1. cadmium(II) telluride (CdTe) (F-43m), in compression along [100], other stresses relaxed: r2SCAN true compressive stress at 0.8% compression 0.19 GPa, true compressive stress at 2% compression 0.45 GPa, true compressive stress at 4% compression 0.84 GPa, true compressive stress at 6% compression 1.18 GPa, true compressive stress at 8% compression 1.47 GPa, true compressive stress at 10% compression 1.71 GPa
2. tungsten monocarbide (WC) (P-6m2), WC-type structure, in compression along [10-10], other stresses relaxed: PBEsol (remark: past the first instability in r2SCAN) true compressive stress at 16% compression 103.0 GPa, true compressive stress at 16.5% compression 101.8 GPa, true compressive stress at 17% compression 99.9 GPa, true compressive stress at 18% compression 85.7 GPa
3. niobium(III) nitride (NbN) (Fm-3m), in compression along [110], other stresses relaxed: PBEsol (remark: in r2SCAN the structure is unstable, or nearly so, even before it's strained) true compressive stress at 7% compression 17.1 GPa, true compressive stress at 8% compression 15.1 GPa
4. ruthenium monosilicide (RuSi) (Pm-3m), in compression along [100], other stresses relaxed: RPBE true compressive stress at 0.8% compression 3.49 GPa, true compressive stress at 2% compression 9.10 GPa, true compressive stress at 4% compression 19.5 GPa, true compressive stress at 6% compression 31.5 GPa, true compressive stress at 8% compression 44.6 GPa, true compressive stress at 10% compression 58.5 GPa